DFT results

| crystal | case | theory | remark | result |
|---|---|---|---|---|
| clean W(110) | methoxo(methyl)bis(methylcyclopentadienyl)hafnium adsorbed on a full inhibitor layer of aniline (bound by aniline → C6H6N* + ½ H2; 2.7 per nm²), less one molecule per cell,, cell footprint 1.48 nm² | optB88-vdW//r²SCAN+rVV10 | not checked against measurements | adsorption energy for molecular (undissociated) adsorption, negative if favorable -1.28 eV |
| aminated m-HfO2(001) (3.8 μ-NH2 and 3.8 μ-OH per nm²) | reaction O-H* + MoCl5 → O-MoCl4* + HCl, cell footprint 1.06 nm² | r²SCAN+rVV10 | this method missed its lab check on barriers; the adsorbed molecule has a nearly broken bond; the slab has a lower form | activation barrier from the adsorbed state 0.62 eV |
| clean (100) surface of TiN | inhibitor layer of benzoic acid (bound by PhCOOH → C7H5O2* + ½ H2), cell footprint 1.78 nm² | r²SCAN+rVV10 | this method missed its lab check on layers' densities and losses; its electronic state is in doubt | saturation packing density, limited by available sites or by a loss of over 1.8 eV in energy gain relative to the first molecule 5.6 molecules per nm² |
| amorphous SiO2 with 4.1 OH per 100 Å² of surface | reaction AlHMe2 → AlC2H6* + H* (AlHMe2 = hydridodimethylaluminium) at a full inhibitor layer of (dimethylamino)trimethylsilane (bound by SiMe3(NMe2) + H* → SiC3H9* + C2H7N; 2.8 per nm²), cell footprint 1.45 nm² | rev-vdW-DF2//r²SCAN+rVV10 | not checked against measurements; one patch of a glass that a learned potential made; the slab has a lower form | apparent activation energy relative to the separated reactants 0.14 eV; activation barrier from the adsorbed state 0.66 eV; inhibitor-induced shift in transition-state energy (inhibited minus uninhibited surface, each at its best site) 0.18 eV; E(adsorbed products) − E(separated reactants) -1.88 eV |